TaVWSi6 (Fmm2), (010) facet, 11.9 Å slab by r2SCAN => mean distance to the nearest neighbour 2.510 Å, distance between the film's outermost nuclei 10.27 Å, shortest distance between two atoms 2.446 Å